DFT results

With PET-OMat-S (machine-learned potential), we obtain for Mn₂FeSn₃ (space group Cmmm) a lowest zone-center optical phonon frequency (negative if imaginary) of 97.89 cm-1.

With r²SCAN, we obtain for YPtAlGe (space group Cmcm) (under biaxial strain of -1.5% in the (001) plane) a density of states within about 0.2 eV of the Fermi energy of 0.452 states/eV per atom.

With WC, we obtain for B₅N₄P (space group Imm2) (remark: doubtful: it includes the strain energy of another functional's geometry) a formation energy of -1.05 eV/atom.

With PET-OMAD-S (machine-learned potential), we obtain for Ti₅AlC₂ (space group P-6m2) a G_VRH of 78.63 GPa, a VRH Young's modulus of 195.6 GPa, a C11 of 264.8 GPa, a C12 of 80.54 GPa, a C13 of 61.62 GPa and a C33 of 216.1 GPa.